Formula  Case  Theory  Remark  Result
RP-phase Sr₅Ti₄O₁₃ co-doped with 1 La at the Sr site and 1 Sc at the Ti site per 2 f.u.  lowest-energy arrangement found, stress-free, space group P1, axes of the ideal Ruddlesden-Popper cell with a ≤ b, single domain at 0 K, clamped strain  GGA-PBEsol  the same calculation in r2SCAN+rVV10 missed its lab check; functionals disagree over twofold along one direction; the cell is polar, so this may be a frozen ferroelectric's response  mean static relative permittivity 104; a-axis static dielectric constant 150; b-axis static k value 123; static dielectric tensor component εcc 38.3
B1 SrO with 1 substitutional Ba on the Sr sublattice per 16-formula-unit supercell  stress-free, space group Im-3m, pseudocubic axes a ≤ b ≤ c, single domain at 0 K and fixed strain  GGA-PBEsol  the same calculation in r2SCAN+rVV10 missed its lab check  mean static relative permittivity 21.7; a-axis static dielectric constant 21.7; b-axis static k value 21.7; static dielectric tensor component εcc 21.7
Hf₀.₅Zr₀.₅O₂:Pr (Pca2₁, 18.8% cation-site substitution, 4.69% of O sites vacant for charge balance)  stress-free, Hf₁₃Zr₁₃Pr₆O₆₁ SQS supercell, one configuration  r²SCAN  the polar phase is strongly distorted  mean static dielectric constant at fixed strain 26.0; κ along the long axis a (static, fixed strain) 23.6; static dielectric constant along b at fixed strain 26.5; polar-axis (c) static dielectric constant, strain-clamped 27.9
Hf₀.₇₅Zr₀.₂₅O₂:Ca (Pca2₁, 6.25% cation-site substitution, 3.12% of O sites vacant for charge balance)  stress-free, Hf₂₃Zr₇Ca₂O₆₂ SQS supercell, one configuration  r2SCAN+rVV10  -  mean static dielectric constant at fixed strain 21.6; κ along the long axis a (static, fixed strain) 19.2; static dielectric constant along b at fixed strain 22.2; polar-axis (c) static dielectric constant, strain-clamped 23.2